When an S atom (in SH; bonded to H, and to 2 Ti of the surface) of the adsorbed product of the step H2S → SH* + H* (H2S dissociates at a bond to H) on clean TiN(100) (0.86 nm⁻² coverage) is calculated with r2SCAN ΔSCF on r2SCAN+rVV10 geometries (remark: not checked against measurements; the product may have lower forms), the XPS chemical shift of S 2p3/2 vs. S bonded to 2 H in H2S(g) (adsorbate-free surface work function added) is -5.67 eV, the initial-state S 2p3/2 binding energy shift (vs. S bound to 2 H in gaseous H2S, work function of the adsorbate-free surface added) is -2.02 eV and the final-state (FS) term of the S 2p3/2 CLS (ref. S bound to 2 H in H2S gas, adsorbate-free surface WF added) is -3.65 eV.